Computed values

According to DFT (r2SCAN), LiNbO3-type SnZnO3 [R3c] has a crystal density of 6.86 g cm⁻³, a ΔE vs. competing phases of 32 meV per atom and an E_coh of 4.39 eV per atom.
According to optB86b-vdW, PbSbF9 [C2/c] has a crystal density of 5.22 g cm⁻³ and a ΔE vs. competing phases of 20 meV per atom.
At the rev-vdW-DF2 level, LaTeI [Pmmn] shows a crystal density of 5.11 g cm⁻³ and a ΔE vs. competing phases of 88 meV per atom.
According to DFT (r2SCAN), Cu2PbSiS4 [P3_121] has a crystal density of 5.11 g cm⁻³, a ΔE vs. competing phases of 16 meV per atom and an E_coh of 3.96 eV per atom. Experiment gives Cu2PbSiS4 (α, trigonal) a density of 5.0664 g/cm³ (calculated from X-ray cell).
According to DFT (PBEsol), TiZnPb3Ge4O14 [C2] has a crystal density of 6.65 g cm⁻³.
At the r²SCAN+rVV10 level, PbS2 [R-3m] shows a crystal density of 6.04 g cm⁻³ and an E_coh of 3.17 eV per atom.
According to DFT (r2SCAN), CdHf [P4/nmm] has a crystal density of 11.38 g cm⁻³, a ΔE vs. competing phases of -25 meV per atom and a density of states at the Fermi level of 0.47 per eV per atom.
According to r²SCAN+rVV10, ScAuSe2 [P6_3/mmc] has a crystal density of 6.48 g cm⁻³, a ΔE vs. competing phases of 106 meV per atom and an E_coh of 4.51 eV per atom.
According to r²SCAN+D4, 2H-CdI2 [P-3m1] has a crystal density of 5.53 g cm⁻³ and a ΔE vs. competing phases of -80 meV per atom. As measured, it has a density of 5.67 g/cm³ (α (C6)).
According to DFT (r2SCAN), NiP [Cmc2_1] has a crystal density of 6.08 g cm⁻³, a ΔE vs. competing phases of 45 meV per atom, an E_coh of 4.46 eV per atom and a density of states at the Fermi level of 0.37 per eV per atom.
According to r²SCAN+rVV10, CdCs3Br4Cl [I4/mcm] has a crystal density of 4.21 g cm⁻³, a ΔE vs. competing phases of 32 meV per atom and an E_coh of 3.00 eV per atom.
At the r²SCAN+rVV10 level, KCuSc2Te4 [P2/m] shows a crystal density of 5.13 g cm⁻³ and an E_coh of 4.13 eV per atom.
At the r²SCAN+rVV10 level, vacancy-ordered double perovskite PtCs2I6 shows a crystal density of 5.58 g cm⁻³, a ΔE vs. competing phases of -77 meV per atom and an E_coh of 2.79 eV per atom.
According to DFT (r2SCAN), Ni2SbTe2 [P6_3mc] has a crystal density of 7.68 g cm⁻³, a ΔE vs. competing phases of 36 meV per atom, an E_coh of 3.50 eV per atom and a density of states at the Fermi level of 0.47 per eV per atom.
At the DFT (r2SCAN) level, BaSc2Rh4 [P4/mmm] shows a crystal density of 7.33 g cm⁻³, an E_coh of 4.98 eV per atom and a density of states at the Fermi level of 0.485 per eV per atom.
According to r²SCAN+rVV10, CsCl-type AlIr has a crystal density of 13.67 g cm⁻³, a ΔE vs. competing phases of -139 meV per atom, an E_coh of 6.69 eV per atom and a density of states at the Fermi level of 0.18 per eV per atom. When it is measured, the density is 13.709 g/cm³ (X-ray).
According to DFT (r2SCAN), AcPd2Cd2 [I4/mmm] has a crystal density of 9.62 g cm⁻³, a ΔE vs. competing phases of 0 meV per atom, an E_coh of 3.40 eV per atom and a density of states at the Fermi level of 0.44 per eV per atom.
According to DFT (r2SCAN), RbIO3 [R3m] has a crystal density of 4.62 g cm⁻³, a ΔE vs. competing phases of -115 meV per atom and an E_coh of 3.11 eV per atom. Experiment gives it a density of 4.56 g/cm³.
According to DFT (r2SCAN), CoLaGe [P4/nmm] (NM calculation) has a crystal density of 7.25 g cm⁻³, an E_coh of 4.72 eV per atom and a density of states at the Fermi level of 0.732 per eV per atom.
According to DFT (r2SCAN), CrV3B4 [Amm2] has a crystal density of 5.87 g cm⁻³, a ΔE vs. competing phases of 2 meV per atom, an E_coh of 6.08 eV per atom and a density of states at the Fermi level of 0.41 per eV per atom.
According to r²SCAN+rVV10, Li4Rb2O3 [I4/mmm] has a crystal density of 3.60 g cm⁻³, a ΔE vs. competing phases of 34 meV per atom and an E_coh of 3.53 eV per atom.
At the DFT (r2SCAN) level, YSCl [R-3m] shows a crystal density of 3.62 g cm⁻³, a ΔE vs. competing phases of 112 meV per atom and an E_coh of 5.20 eV per atom.
According to r²SCAN+rVV10, PbI2 [P4/nmm] has a crystal density of 6.65 g cm⁻³, a ΔE vs. competing phases of 145 meV per atom and an E_coh of 2.59 eV per atom. Experimentally, PbI2 (P-3m1) has a density of 6.16 g/cm³ (specific gravity) and a cohesive energy of 140.5 kcal/mol (298 K).
At the DFT (r2SCAN) level, ZnCaOS [P6_3mc] shows a crystal density of 3.69 g cm⁻³, a ΔE vs. competing phases of 5 meV per atom and an E_coh of 4.43 eV per atom. When ZnCaOS (P63mc) is measured, the density is 3.66 g/cm³ (hexagonal, calculated from lattice parameters).